First-principles data

Q: What does RPBE//r2SCAN+rVV10 give for the reaction Zr* + 4 F* + THF(g) → Zr vacancy + ZrF4(THF)(g) at a top Zr atom (originally bonded to 6 F) on β-ZrF4(100) (1.54 nm² cell) (remark: not checked against measurements)?
A: The ΔE_rxn per atom removed (overall reaction) is 0.17 eV.

Task: estimate the RPBE//r2SCAN+rVV10 result for the reaction Ni* + 2 Cl* + 2 THF(g) → Ni vacancy + NiCl2(THF)2(g) at a top Ni atom (originally bonded to 5 Cl) on (10-14) facet of NiCl2 (1.44 nm² surface cell) (remark: not checked against measurements).
Answer: ΔE_rxn per atom removed (overall reaction) 0.87 eV

Q: What does HSE06-D3(BJ)//r2SCAN+rVV10 give for the etch reaction NiO(s) + 2 H(Me2amd)(g) → Ni(Me2amd)2(g) + H2O(g) (Me2amd = N,N'-dimethylacetamidinate) of bulk NiO crystal in Fm-3m (remark: only r2SCAN+rVV10 has a lab check's verdict)?
A: The ΔE_rxn per atom removed (overall reaction) is 1.50 eV.

Q: What does ωB97M-V//r2SCAN+rVV10 give for the reaction La* + 3 F* + 3 HI(g) → La vacancy + LaI3(g) + 3 HF(g) at a top La atom (originally bonded to 9 F) on (0001) facet of LaF3 (1.33 nm² surface cell) (remark: r2SCAN+rVV10 missed its lab check on which materials etch)?
A: The ΔE_rxn per atom removed (overall reaction) is 6.76 eV.

Q: What does rev-vdW-DF2//r2SCAN+rVV10 give for the reaction Ag* + Cl* + CF3COOH(g) → Ag vacancy + Ag(CF3COO)(g) + HCl(g) at a top Ag atom (originally bonded to 4 Cl) on (100) facet of AgCl (1.81 nm² surface cell) (remark: r2SCAN+rVV10 missed its lab check on which materials etch; the whole slab distorted, so it may not be the real surface)?
A: The ΔE_rxn per atom removed (overall reaction) is 2.84 eV.

Q: What does HSE06-D3(BJ)//r2SCAN+rVV10 give for the reaction Zr* + 4 F* + 4 Hhfac(g) → Zr(hfac)4(g) + 4 HF(g) at the added Zr atom (originally bonded to 6 F) on β-ZrF4(100) carrying one extra ZrF4 formula unit (1.54 nm² surface cell) (remark: r2SCAN+rVV10 missed its lab check on which materials etch)?
A: The ΔE_rxn per atom removed (overall reaction) is 1.23 eV.

Q: What does HSE06-D3(BJ)//r2SCAN+rVV10 give for the reaction Ga* + 3 H(Me2amd)(g) → Ga vacancy holding 3 H + Ga(Me2amd)3(g) (Me2amd = N,N'-dimethylacetamidinate) at a top Ga atom (originally bonded to 3 O) on bare β-Ga2O3(010) (1.37 nm² cell) (remark: r2SCAN+rVV10 missed its lab check on which materials etch; the surface is metastable, as it has a lower form)?
A: The ΔE_rxn per atom removed (overall reaction) is -2.68 eV.

Task: estimate the HSE06-D3(BJ)//r2SCAN+rVV10 result for the reaction Cu* + 2 Hacac(g) → Cu vacancy holding 2 H + Cu(acac)2(g) at a top Cu atom (originally bonded to 3 O) on (111)-oriented CuO with a clean surface (1.39 nm² surface cell) (remark: r2SCAN+rVV10 missed its lab check on which materials etch; another spin state is close in energy; r2SCAN+rVV10 distorts this crystal's cell).
Answer: ΔE_rxn per atom removed (overall reaction) -0.65 eV

Task: estimate the r2SCAN+rVV10 result for the reaction Al* + 3 F* + SiH4(g) → AlHF2(g) + SiH3F(g) at the added Al atom (originally bonded to 5 F) on α-AlF3(01-12) with an added AlF3 monomer (1.92 nm² surface cell) (remark: this method missed its lab check on which materials etch).
Answer: ΔE_rxn per atom removed (overall reaction) 3.98 eV

Q: What does r2SCAN+rVV10 give for the reaction Hf* + 4 F* + 3 SiBr4(g) → HfFBr3(g) + 3 SiFBr3(g) at the added Hf atom (originally bonded to 6 F) on HfF4(100) with one added HfF4 unit (1.52 nm² cell) (remark: this method missed its lab check on which materials etch)?
A: The ΔE_rxn per atom removed (overall reaction) is 1.03 eV.

Task: estimate the r2SCAN+rVV10 result for the reaction Hf* + 4 F* + 4 Hacac(g) → Hf vacancy + Hf(acac)4(g) + 4 HF(g) at a top Hf atom (originally bonded to 5 F and 1 O) on amorphous HfO2 film surface carrying 6.7 fluorine atoms per nm² (1.19 nm² surface cell) (remark: this method missed its lab check on which materials etch; one patch of a glass that a learned potential made; the surface is metastable, as it has a lower form).
Answer: ΔE_rxn per atom removed (overall reaction) 4.27 eV

Q: What does RPBE//r2SCAN+rVV10 give for the reaction In* + 3 F* + C2H6(g) → In vacancy + InF2(C2H5)(g) + HF(g) at a top In atom (originally bonded to 6 F) on (01-12) facet of InF3 (1.17 nm² surface cell) (remark: r2SCAN+rVV10 missed its lab check on which materials etch)?
A: The ΔE_rxn per atom removed (overall reaction) is 3.78 eV.

Task: estimate the rev-vdW-DF2//r2SCAN+rVV10 result for the reaction Zn* + 2 Cl* + 2 HNMe2(g) → Zn vacancy + Zn(NMe2)2(g) + 2 HCl(g) at a top Zn atom (originally bonded to 4 Cl) on δ-ZnCl2(100) (1.82 nm² cell) (remark: r2SCAN+rVV10 missed its lab check on which materials etch).
Answer: ΔE_rxn per atom removed (overall reaction) 4.58 eV

Task: estimate the HSE06-D3(BJ)//r2SCAN+rVV10 result for the reaction Al* + 3 F* + 2 HCl(g) → Al vacancy + AlFCl2(g) + 2 HF(g) at a top Al atom (originally bonded to 3 O and 3 F) on fluorinated alpha-Al2O3(0001), 15.3 F/nm² (1.37 nm² surface cell) (remark: r2SCAN+rVV10 missed its lab check on which materials etch).
Answer: ΔE_rxn per atom removed (overall reaction) 4.91 eV

Task: estimate the RPBE//r2SCAN+rVV10 result for the reaction La* + 3 Cl* + CO(g) → La vacancy + LaCl3(CO)(g) at a top La atom (originally bonded to 8 Cl) on (10-10) facet of LaCl3 (1.96 nm² surface cell) (remark: not checked against measurements).
Answer: ΔE_rxn per atom removed (overall reaction) 1.91 eV

Task: estimate the r2SCAN+rVV10 result for the etch reaction Mo(s) + 6 CO(g) → Mo(CO)6(g) of bulk-phase Mo in Im-3m.
Answer: ΔE_rxn per atom removed (overall reaction) -5.26 eV

Task: estimate the RPBE//r2SCAN+rVV10 result for the etch reaction PdCl2(s) + NH3(g) → PdCl2(NH3)(g) of bulk PdCl2 in Pnnm (remark: only r2SCAN+rVV10 has a lab check's verdict).
Answer: ΔE_rxn per atom removed (overall reaction) 0.18 eV

Task: estimate the ωB97M-V//r2SCAN+rVV10 result for the etch reaction SrF2(s) + C2H6(g) → SrF(C2H5)(g) + HF(g) of bulk SrF2 crystal in Fm-3m (remark: only r2SCAN+rVV10 has a lab check's verdict).
Answer: ΔE_rxn per atom removed (overall reaction) 7.51 eV

Q: What does RPBE//r2SCAN+rVV10 give for the reaction In* + 3 HCOOH(g) → In vacancy holding 3 H + In(HCOO)3(g) at a top In atom (originally bonded to 5 O) on clean (111) surface of bixbyite In2O3 (1.78 nm² surface cell) (remark: r2SCAN+rVV10 missed its lab check on which materials etch; the last uptake includes an O atom's return to its site)?
A: The ΔE_rxn per atom removed (overall reaction) is -0.71 eV.

Q: What does r2SCAN+rVV10 give for the etch reaction ZnO(s) + 2 HCl(g) + 2 CO(g) → ZnCl2(CO)2(g) + H2O(g) of bulk ZnO crystal in P63mc?
A: The ΔE_rxn per atom removed (overall reaction) is -0.40 eV.

Q: What does rev-vdW-DF2//r2SCAN+rVV10 give for the etch reaction CoCl2(s) + Hacac(g) → CoCl(acac)(g) + HCl(g) of bulk CoCl2 crystal in R-3m (remark: only r2SCAN+rVV10 has a lab check's verdict)?
A: The ΔE_rxn per atom removed (overall reaction) is 1.58 eV.

Q: What does r2SCAN+rVV10 give for the reaction Sn* + 4 F* + 2 Sn(acac)2(g) → Sn vacancy + SnF2(acac)2(g) + 2 SnF(acac)(g) at a top Sn atom (originally bonded to 5 O and 1 F) on fluorinated rutile SnO2(110) surface with F coverage of 9.3 nm⁻² (1.29 nm² surface cell) (remark: this method missed its lab check on which materials etch; sensitive to the slab's thickness)?
A: The ΔE_rxn per atom removed (overall reaction) is 4.45 eV.

Q: What does ωB97M-V//r2SCAN+rVV10 give for the reaction Zr* + 4 F* + 2 HI(g) → Zr vacancy + ZrF2I2(g) + 2 HF(g) at a top Zr atom (originally bonded to already come out onto the surface, 6.4 Å from its site, and has 6 F) on fluorine-terminated m-ZrO2(-111) with a F surface density of 18.0 nm⁻² (rebuilt surface geometry, in-plane cell area 1.33 nm²) (remark: r2SCAN+rVV10 missed its lab check on which materials etch; the surface has many rebuilt forms, and lower ones may exist; the surface is metastable, as it has a lower form)?
A: The ΔE_rxn per atom removed (overall reaction) is 3.25 eV.

Q: What does HSE06-D3(BJ)//r2SCAN+rVV10 give for the reaction Mg* + 2 F* + HCl(g) → Mg vacancy + MgFCl(g) + HF(g) at a top Mg atom (originally bonded to 5 F) on (110) facet of MgF2 (1.58 nm² surface cell) (remark: r2SCAN+rVV10 missed its lab check on which materials etch)?
A: The ΔE_rxn per atom removed (overall reaction) is 5.69 eV.